First-principles data

| formula | symmetry | case | method | remark | result |
|---|---|---|---|---|---|
| interstitial H near the interface of SiO2 on Si0.75Ge0.25(110) strained to Si | - | 4.3 Å into the amorphous SiO2 from interface 1, bonded to 1 Si at charge +1, bonded to 1 Si at charge -1 | HSE06 | one site in one model; its rebonding leaves an atom further out short of a bond | net spin magnetic moment in charge state +1 0.00 μB; closest-neighbor bond length of the H atom, to Si, charge state +1 1.469 Å; IAO charge of the H atom, charge state +1 -0.14 e |
| HfZrO4 | Pc | Zn on Hf's site, net spin 0 μB at charge 0 and 1 μB at charge -1 | DD-r2SCAN | a lower electronic state was found; one charge is never the lowest (negative U); such values missed their lab check | E<sub>em</sub> for electron capture at q = 0 (vertical, if radiative) 0.10 eV |
| reconstruction of clean monoclinic HfO<sub>2</sub>(001) in which 2 Br were then put in place of O at 0.9 per nm² | - | recoil ejection of Hf from the surface, Hf pushed directly away from the surface along its normal, 5 Hf-O and 1 Hf-Br bonds holding it, 1.92 Å beneath the uppermost atom, 1.06 nm² cell at 0 K | HSE06 on r2SCAN geometries | not checked against measurements | frozen-geometry removal energy E<sub>rem</sub> of neutral Hf 23.72 eV |
| OH-terminated α-cristobalite SiO<sub>2</sub>(101) with 4.9 OH nm⁻² as single silanols | - | reaction O-Ge(OMe)3* + H2O → O-Ge(OH)(OMe)2* + MeOH (co-reactant's ligand exchange; following O-H* + Ge(OMe)4 → O-Ge(OMe)3* + MeOH; the grafted Ge is bonded to one O of the surface), 1.63 nm² supercell | transition-state theory on RPBE//r2SCAN+rVV10 | r2SCAN+rVV10 missed its lab check on barriers; a higher saddle may lie on the way; this method's largest rise lies between other states | lg(r/s⁻¹) per vacant site for reaction from the gas phase at 100 °C and 1 Torr -5.0; lg(r/s⁻¹) per vacant site for reaction from the gas phase at 200 °C and 1 Torr -3.5; lg(r/s⁻¹) per vacant site for reaction from the gas phase at 300 °C and 1 Torr -2.5; lg(r/s⁻¹) per vacant site for reaction from the gas phase at 400 °C and 1 Torr -1.8; base-10 log of the elementary-step rate constant, in s⁻¹, from the adsorbed initial state at 100 °C 1.7; base-10 log of the elementary-step rate constant, in s⁻¹, from the adsorbed initial state at 200 °C 4.1 |
| gaseous Cr(C9H14Si)2 (C9H14Si has SMILES C[Si](C)(C)c1ccccc1) | - | derived from the crystal (space group P212121, 4 formula units per primitive cell) | rev-vdW-DF2 | - | molecular dipole moment 0.01 D; average Cr–C bond length 2.139 Å |
| Na<sub>2</sub>Si<sub>2</sub>O<sub>5</sub> in the amorphous state | - | reaction Na-O + H2 → Na-H + H-O of one molecule with one Na-O bond, at one 2.34 Å bond picked for a low transition state and for a low product, with the attacked Na bonded to 4 O, and the leaving O to 1 Si and 3 Na at angles of 101°, 104° and 135° to the bond | r2SCAN+rVV10 | a learned potential made the glass; other bonds change too; the attacked bond doesn't fully break | transition-state ΔZPE with respect to the free molecule and the bare glass 0.15 eV; zero-point energy correction to the reaction energy (relative to the free gas and the empty glass) 0.18 eV |
| a Si dangling bond (backed by two O and one Si) with added NH2 near the interface of SiO2 on Si(001) (model 2) | - | 0.9 Å into the amorphous SiO2 from interface 1 | r2SCAN | one site in one model; the defect moves or rebonds away from this site; the site was built around H, so may be tight; a lower structure may be missing; its depth differs with its charge; not checked against measurements | binding energy (positive if bound) relative to a free NH<sub>2</sub> radical, Fermi level at the VBM of Si 2.83 eV; binding energy of NH<sub>2</sub> relative to the free radical (positive = bound), Fermi energy at the Si gap centre 3.21 eV; energy released on binding a free NH<sub>2</sub> radical, Fermi level at the conduction band minimum of Si 3.59 eV |
| loss of one H atom from adsorbed HCOOH to the Ru(0001) surface, leaving COOH* and H*, at an oxygen precoverage of 9.8 atoms per nm² | - | surface cell area 1.02 nm² | RPBE//rev-vdW-DF2 | the barrier may be too high, as the path starts above the reactants' lowest state; any barrier to entering the layer is left out | transition-state energy referenced to the vapor-phase reactant 1.15 eV |
| hydroxylated wz-ZnO(0001) (5.6 μ-OH nm⁻²) | - | B atom (bonded to 3 Cl, and to O of the surface) of intact adsorbed BCl3, surface coverage 0.92 nm⁻² | PBEsol ΔSCF on r2SCAN+rVV10 geometries | not checked against measurements; the slab has an unscreened polarization field; at best metastable, as a reacted form is lower; a bond of the surface opens | B 1s chemical shift referenced to the boron atom bonded to 3 Cl in the free BCl<sub>3</sub> molecule -4.56 eV |
| clean β-Si<sub>3</sub>N<sub>4</sub>(10-10) surface | - | surface Si atom (bonded to 3 N, and to O of the adsorbate; 0.2 Å above the adsorbate-free surface's top heavy atom) beside intact adsorbed MeOH, surface coverage 0.76 nm⁻² | r2SCAN on r2SCAN+rVV10 geometries | - | initial-state Bader charge of Si (no core hole) 3.10 e; Bader charge of Si with the core hole (hole charge included) 3.13 e |
| H_Ru in RuSi(110) (CsCl type, Ru/Si termination, depth 0.2 Å) | - | H at the side of the vacancy, vacancy formation included | rev-vdW-DF2 | this method missed its lab check on pure metals | E<sub>f</sub>(H_Ru) with μ_H = ½ E(H<sub>2</sub>, g) and μ_Ru from bulk Ru 1.14 eV; E<sub>seg</sub> (vs. equivalent site 4.2 Å deep, negative when this site is preferred) -1.61 eV |
| dissociation of adsorbed O<sub>2</sub> into 2 adsorbed O on Rh(211) precovered with 1.7 MeCp per nm² | - | surface cell area 1.78 nm² | rev-vdW-DF2 | this method missed its lab check on clean surfaces' barriers; the layer has a lower arrangement that the search missed; counts from the reactant's rearranged layer; the top may be too high, as its layer is in a higher form than the reactant's | E<sub>a</sub> of the reverse step, with the products adsorbed apart as the reference 2.51 eV |
| amorphous GaZnO_x (Ga/Zn = 1/2) | - | Zn atom (bonded to 4 O; 2.72 Å from the defect) at an O vacancy (charge 0; the missing O was bonded to 1 Ga and 3 Zn; nearest metals Zn at 1.4 Å, Ga at 1.7 Å, Zn at 2.5 Å, Zn at 2.7 Å and Zn at 2.8 Å) | LAK on r2SCAN geometries | such values missed their lab check; a learned potential made the glass | zinc-67 quadrupolar coupling C_Q 26.6 MHz |
| the reaction Rh(CH2CHCH2)(CO)2* → Rh(CH2CHCH)(CO)2* + H* on Si-terminated MnP-type RhSi(011) (axes b < a < c) precovered with 3.8 CH2CHCH2 per nm² | - | 1.58 nm² cell | rev-vdW-DF2 | this method missed its lab check on clean surfaces' barriers; the layer has a lower arrangement that the search missed; the barrier may be far too high, as the path may not begin at the reactant's lowest pose; the barrier may be too low, as DFT didn't follow the whole path | E<sub>a</sub> from the adsorbed reactant 1.30 eV; transition-state energy relative to that on the clean surface, both referenced to the gas phase 1.02 eV |
| Ti<sub>5</sub>Si<sub>3</sub> | #193 | Be solute, rich limits from the elemental reference phases or the onset of spontaneous vacancy formation, neglecting secondary compound phases | RPBE on r2SCAN geometries | not checked against measurements | equilibrium activation energy for diffusion by the interstitial mechanism, relative to its most stable site (Ti-rich limit) 2.30 eV; equilibrium activation energy for diffusion by the interstitial mechanism, relative to its most stable site (Si-rich limit) 1.63 eV |
| amorphous Ta2O5 with 4.7 OH per nm² | - | C atom (in C5H16NSi, which has no bond to the surface; bonded to 3 H and N; C-N 1.48 Å) of reacted SiMe3(NMe2) (turned into C5H16NSi (with H from the slab, with no bond to the surface)), coverage 0.79 per nm² | PBEsol ΔSCF on r2SCAN+rVV10 geometries | its lab check passed, but had no case like this; one small patch, and a learned potential made the glass; the surface is metastable, as it has a lower form; other products may be lower | C 1s binding energy (referenced to the vacuum level of the adsorbate-free surface, calibrated to one measured line) 291.86 eV |
| Pd | #225 | argon hopping between interstitial positions, in its equilibrium configuration Ar kicks out a host Pd atom and occupies its site | PBEsol + harmonic transition-state theory on rescaled r2SCAN geometries and vibrations | not checked against measurements; run without spin, though r2SCAN would give the crystal moments; the small cell strains the interstitial, raising its energy; the small cell strains the saddle, raising its energy; a lower path may have been missed; most of the impurity would be trapped at vacancies, so a measured diffusivity would be lower; reaching this path from the most stable site may cost more | log₁₀[D(100 °C)/(m² s⁻¹)] -8.1; log₁₀[D(400 °C)/(m² s⁻¹)] -7.7; log₁₀[D(800 °C)/(m² s⁻¹)] -7.6; apparent activation energy of the diffusion coefficient at 400 °C 0.05 eV; log₁₀ of the diffusivity prefactor in m²/s at 400 °C -7.4 |
| aqueous Ge–N bond cleavage by HF and H<sub>3</sub>O⁺ in the GeF<sub>3</sub>-NHGe(OH)<sub>3</sub> cluster model of an oxidized germanium nitride surface | - | 3 more waters included explicitly, 1 mol dm⁻³ etchant with its components already associated, proceeds associatively | ωB97M-V/SMD//B3LYP-D4 | this method missed its lab check | ΔG<sub>PC</sub> relative to isolated reactants (T = 25 °C) -65.7 kJ/mol |
| gaseous SnI3 | - | name: tin triiodide | binary-encounter-Bethe (BEB) theory on G0W0 levels//ωB97X-D3(BJ) | not checked against measurements | 70 eV total electron ionisation (EI) cross-section 20.5 Å²; 100 eV total electron ionisation (EI) cross-section 18.4 Å²; 200 eV total electron ionisation (EI) cross-section 13.1 Å²; 500 eV total electron ionisation (EI) cross-section 7.05 Å²; 1000 eV total electron ionisation (EI) cross-section 4.12 Å² |
| hexagonal GaN | - | oxygen-manganese pair (O<sub>N</sub>–Mn<sub>Ga</sub>), charge 0, spin 5/2, about Cs symmetry, nucleus: Ga with 4 N at 1.92 to 1.96 Å, 3.17 Å from the atom with the most spin, mean of 2 alike | HSE06 | - | ⁶⁹Ga quadrupolar coupling constant C<sub>Q</sub> -9.33 MHz; EFG asymmetry parameter η 0.17; Voronoi spin population of the atom 0.007 electrons; atomic s spin population ρ<sub>s</sub> (PAW sphere) 0.002 electrons; PAW-sphere p spin population of the atom 0.003 electrons; integrated d spin density inside the atomic PAW sphere 0.002 electrons |
| HCOOH* → HCO* + OH* on Mo(321) precovered with 10.8 F atoms/nm² | - | surface cell area 1.11 nm² | rev-vdW-DF2 | not checked against measurements; the layer rearranges into a higher form than its reference, and a lower one may exist | ΔE of reaction with adsorbates at infinite separation -0.99 eV |
| ordered Ga<sub>0.25</sub>Al<sub>0.75</sub>P | #215 | silver at the gallium position (Ag<sub>Ga</sub>), alloy with ordered site occupancies | r2SCAN | - | silver Bader net charge at a total defect charge of -2 0.11 e |
| the reaction CH3N(CH)CH2* → CH3NCH2* + CH* on Al-terminated NiAl(100) | - | - | rev-vdW-DF2 | this method missed its lab check | E<sub>a</sub> from the adsorbed reactant 1.14 eV |
| CoSi<sub>2</sub> | #225 | unsupported (110) film with a thickness of 1.13 nm, made, 6 atomic layers thick, top surface covered by an ordered nitrogen overlayer at 5 atoms nm⁻² | RPBE on rescaled r2SCAN geometries | - | Fermi-level DOS normalized per conductor atom 0.492 states/(eV atom) |
| an In vacancy near the interface of Al2O3 on In-terminated InP(001) | - | 3.5 Å into the InP from interface 1, the upper cation-terminated (001) face of InP against Al2O3, at a site bonded to 4 P | TASK | one site in one model; a metastable level in HSE06; includes a wider rearrangement of the stack; the same calculation in HSE06 missed its lab check | (-1/-2) charge transition level above the VBM of InP 1.27 eV |
| Hf<sub>0.5</sub>Zr<sub>0.5</sub>O<sub>2</sub> in the monoclinic P21/c phase, Sc substituting on 3.12% of cation sites and F on 1.56% of anion sites | - | stress-free, Zr<sub>16</sub>Hf<sub>15</sub>ScO<sub>63</sub>F SQS supercell, one configuration | r2SCAN | not checked against measurements | energy above the polar orthorhombic phase (Pca2_1) -54.5 meV per formula unit |
| Mo(CH3C(CH2)(CH3)N)((CH3)3CN) adsorbed on Mo/Si-terminated tetragonal MoSi2(110) | - | - | RPBE//rev-vdW-DF2 | the same calculation in rev-vdW-DF2 missed its lab check | formation energy relative to Mo(s), CH<sub>4</sub>(g), NH<sub>3</sub>(g) and H<sub>2</sub>(g) 7.95 eV |
| amorphous ZnSnO3 | - | reaction Sn-O + H2O → Sn-OH + H-O of one molecule with one Sn-O bond, at one 2.15 Å bond picked for a low transition state, with the attacked Sn bonded to 6 O, and the leaving O to 2 Sn and 1 Zn at angles of 102° and 103° to the bond | r2SCAN on r2SCAN+rVV10 geometries | the same calculation in r2SCAN+rVV10 missed its lab check on reaction energies; a learned potential made the glass; other bonds change too; the search is unsure in glasses with a metal; the attacked bond doesn't fully break | reaction energy relative to the gas-phase molecule and the pristine glass (negative = exothermic) 0.13 eV |
| θ-Al2O3 | C2/m | Mg on Al's site, on the Al site with 6 O neighbours at a mean 1.93 Å, net spin 2 μB at charge +1 and 1 μB at charge 0 | DD-r2SCAN + one-dimensional multiphonon theory with HSE06 coupling | from an extrapolated curve; near or past the s-wave limit, so it only shows fast capture; such values missed their lab check badly, and real capture can be far faster | hole capture cross section by direct multiphonon emission at 300 K for the defect in charge state 0 5.9e-14 cm² |
| Ni substituting for Cu at the Σ5 (310)[001] symmetric tilt grain boundary in fcc Cu | - | one Ni atom per 0.20 nm² of boundary, pulled along its normal at 0 K with the lateral lattice held, 40-site bicrystal 3.6 Å across at its narrowest with boundaries 12 Å apart, strain counted from the clean bicrystal's length, tension positive | r2SCAN | the boundary hardly binds this guest, so it's unlikely to reach this coverage; not fully relaxed | normal component of stress at 15.75% extension 11.1 GPa; normal component of stress at 16.5% extension 10.3 GPa; normal component of stress at 18% extension 10.4 GPa |
| GaN (wurtzite), Gd content 33.3% of cation sites | - | (0001) film, equibiaxial strain +1%, one SQS realization (Ga<sub>32</sub>Gd<sub>16</sub>N<sub>48</sub>), lowest unconstrained path found for polarization switching in 48 f.u. | HSE06 on r2SCAN+rVV10 geometries | 4f levels left out | theoretical energy gap (at the transition state) 2.55 eV |
| bixbyite In2O3 | Ia-3 | Ga on In's site next to interstitial F, charge 0, spin 1/2, on the In site with 6 O at a mean 2.18 Å, about C1 symmetry, nucleus: O with 1 Ga at 2.12 Å and 3 In at 2.16 to 2.21 Å, 2.49 Å from the atom with the most spin | r2SCAN on HSE06 geometries | in a test radical the isotropic part was over 25% off the all-electron value | isotropic part of the ¹⁷O hyperfine tensor -29.5 MHz; axial component of the ¹⁷O hyperfine tensor, (A∥ − A<sub>iso</sub>)/2 -22.0 MHz |